gas-phase oxidative addition Rh(EtCp) + H2O → RhH(EtCp)(OH) | ωB97X-D3(BJ) | Hirshfeld partial charge on Rh in the reaction product 0.33 e